First-principles data

1. Na2O2 (#189), (11-20) slab, 2 Na termination above Na and 6 O, from the bulk band edges: HSE06 ionization potential (IP) 3.48 eV
2. Cu2CdSiTe2S2 (#5), (001) slab, half a layer of Cd termination above Te, from the bulk band edges: r2SCAN ionization potential (IP) 4.70 eV
3. Zn3P2S8 (#118), (100) slab, half a layer of P2S4 termination above 2 S, from the bulk band edges: HSE06 ionization potential (IP) 6.92 eV
4. C8H14N2O9Sr (#15), (110) slab, half a layer of O termination above HN, from the bulk band edges: HSE06 ionization potential (IP) 7.41 eV
5. MgCN2 (R-3m), (11-20) surface, ending in MgCN2 over MgCN2, from the bulk band edges: HSE06 ionization potential (IP) 6.05 eV
6. SrCaCu(PO4)2 (#2), (010) slab, O (out of SrO) termination above PO (out of CaPO2), O, CaO (out of CaPO2), O, Sr (out of SrO) and Cu, from the bulk band edges: r2SCAN ionization potential (IP) 8.84 eV
7. PbFCl-type SmOCl, (001) slab, Cl termination above Sm, from the bulk band edges: HSE06 (remark: 4f levels left out) ionization potential (IP) 8.26 eV
8. Ca2TaN3 (#36), (110) slab, N termination above CaTaN, from the bulk band edges: r2SCAN ionization potential (IP) 4.07 eV
9. Ba2Nb6O15(TeO3)2 (#12), (001) slab, half a layer of O termination above Ba, from the bulk band edges: r2SCAN ionization potential (IP) 5.86 eV
10. CaPdPt2O6 (Cmmm), (001) surface, ending in half a plane of Pt2O2 over CaPdO4, from the bulk band edges: r2SCAN ionization potential (IP) 6.11 eV
11. ordered Hg0.2Cd0.8S (#160), (11-20) slab, HgCd4S5 termination above HgCd4S5, from the bulk band edges: r2SCAN+rVV10 ionization potential (IP) 6.07 eV
12. Ga2SnSe4 (#66), (010) slab, half a layer of Sn termination above Se, from the bulk band edges: r2SCAN+rVV10 ionization potential (IP) 5.22 eV
13. CsAgBr2 (#63), (001) slab, CsAgBr2 termination above CsAgBr2, from the bulk band edges: r2SCAN+rVV10 ionization potential (IP) 5.36 eV
14. RbF·H2O (Pnma), (100) surface, ending in Rb over F, from the bulk band edges: HSE06 ionization potential (IP) 6.69 eV
15. BaAl4S7 (#31), (100) slab, AlS2 termination above Al2S2, from the bulk band edges: r2SCAN ionization potential (IP) 6.53 eV
16. Sr3O2(AsO4) (#36), (010) slab, 2 O termination above O, As and 3 Sr, from the bulk band edges: HSE06 ionization potential (IP) 6.95 eV
17. GeP2 (#55), (010) slab, P termination above P and P, from the bulk band edges: r2SCAN+rVV10 ionization potential (IP) 5.48 eV
18. NbVF6 (#2), (101) slab, half a layer of F termination above F, from the bulk band edges: r2SCAN+U ionization potential (IP) 4.73 eV
19. Y2AgCuO4 (#187), (0001) slab, half a layer of Ag termination above O, from the bulk band edges: HSE06 ionization potential (IP) 4.20 eV
20. La2Mn2O3Se2 (#139), (101) slab, La termination above O, from the bulk band edges: r2SCAN ionization potential (IP) 2.89 eV
21. SrAl2O4 (#4), (001) slab, O termination above Al, from the bulk band edges: r2SCAN ionization potential (IP) 7.77 eV
22. natrite (Na2CO3), (001) slab, half a layer of Na termination above O, from the bulk band edges: HSE06 ionization potential (IP) 4.96 eV
23. NiAs2O6 (#162), (10-12) slab, O termination above As, from the bulk band edges: HSE06 ionization potential (IP) 9.10 eV
24. NdPO4 (#180), (10-10) slab, 2 O termination above NdP, from the bulk band edges: HSE06 (remark: 4f levels left out) ionization potential (IP) 8.61 eV